Crystal & System & Theory & Remark & Result \\
\hline
bare amorphous InGaZnO4 & surface In atom (bonded to 6 O; 3.7 Å below the adsorbate-free surface's top heavy atom) beside reacted InEt3 (split into C4H10In (on O) and C2H5 (on In)), coverage 0.86 per nm² & HSE06 ΔSCF on r2SCAN+rVV10 geometries & its lab check passed, but had no case like this; one small patch, and a learned potential made the glass; other products may be lower & ΔE$_B$(In 3d5/2) relative to the substrate line 0.08 eV \\
bixbyite-phase In$_2$O$_3$(111) after hydroxylation, with 3.4 OH/nm² in bridging positions & surface In atom (bonded to 5 O; 1.3 Å below the surface's top heavy atom; one of 3 alike) & r2SCAN ΔSCF on r2SCAN+rVV10 geometries & - & ΔE$_B$(In 3d5/2) relative to the substrate line 0.20 eV; In 3d5/2 XPS shift due to initial-state effects, measured from the substrate's own peak 0.12 eV; In 3d5/2 final-state shift vs. the substrate line 0.08 eV \\